Computed values

HCl/SiO2(0001) (α-quartz, 4.9 molecules nm⁻² adsorbed on the clean siloxane-bridged surface), surface unit cell of 1.44 nm² | r2SCAN+rVV10 (remark: a rebuilt layer, which a real surface needn't reach) | back-bond scission count per cell: 14
α-Al2O3(0001) (initially bare) at a coverage of 10.2 HCl/nm², surface unit cell of 1.37 nm² | r2SCAN+rVV10 (remark: a rebuilt layer, which a real surface needn't reach) | back-bond scission count per cell: 10
HF-adsorbed bixbyite In2O3(111) (10.1 HF/nm², initially bare), surface unit cell of 1.78 nm² | r2SCAN+rVV10 (remark: a rebuilt layer, which a real surface needn't reach) | back-bond scission count per cell: 13
clean Ni(111) surface after uptake of 14.4 S atoms/nm², surface unit cell of 0.62 nm² | r2SCAN+rVV10 (remark: a rebuilt layer, which a real surface needn't reach) | back-bond scission count per cell: 26
HBr-adsorbed a-HfO2 (7.5 HBr/nm², initially bare surface), surface unit cell of 1.20 nm² | r2SCAN+rVV10 (remark: a rebuilt layer, which a real surface needn't reach; one patch of a glass that a learned potential made) | back-bond scission count per cell: 6
initially bare AlN(10-10), after adsorbing 6.5 F per nm², 0.93 nm² cell | r2SCAN+rVV10 (remark: a rebuilt layer, which a real surface needn't reach) | back-bond scission count per cell: 7
Br/NiSi(010) (coverage 3.5 atoms nm⁻², clean starting surface, Pnma cell with b shortest), surface unit cell of 1.13 nm² | r2SCAN+rVV10 (remark: a rebuilt layer, which a real surface needn't reach; the starting surface has a lower form) | back-bond scission count per cell: 4
initially clean β-Si3N4(10-10) with 0.8 N/nm² replaced by Cl (3 Cl per N), surface unit cell of 1.32 nm² | r2SCAN+rVV10 (remark: a rebuilt layer, which a real surface needn't reach) | back-bond scission count per cell: 2
clean Mo(110) surface after uptake of 10.7 H atoms/nm², surface unit cell of 0.84 nm² | r2SCAN+rVV10 | back-bond scission count per cell: 0.0
clean (100) surface of MgO following HCl adsorption to a coverage of 5.7 molecules/nm², surface unit cell of 1.41 nm² | r2SCAN+rVV10 (remark: a rebuilt layer, which a real surface needn't reach) | back-bond scission count per cell: 10
clean NiAl(110) surface after uptake of 4.3 Br atoms/nm², surface unit cell of 0.92 nm² | r2SCAN+rVV10 | back-bond scission count per cell: 0.0
monolayer MoS2, after replacing 5.7 S per nm² by O, 1.40 nm² cell | r2SCAN+rVV10 | back-bond scission count per cell: 0.0
initially bare Ru(0001), after adsorbing 5.3 H per nm², 0.76 nm² cell | r2SCAN+rVV10 | back-bond scission count per cell: 0.0
initially bare CoSi2(111), ending in a Si-Co-Si trilayer, after adsorbing 12.8 F per nm², 1.10 nm² cell | r2SCAN+rVV10 (remark: a rebuilt layer, which a real surface needn't reach) | back-bond scission count per cell: 12
rearranged form of bare β-Ga2O3(010), after replacing 10.2 O per nm² by S, surface unit cell of 1.37 nm² | r2SCAN+rVV10 (remark: a rebuilt layer, which a real surface needn't reach) | back-bond scission count per cell: 2
initially bare wurtzite ZnO(10-10), after adsorbing 3.0 HBr per nm², 1.34 nm² cell | r2SCAN+rVV10 | back-bond scission count per cell: 0.0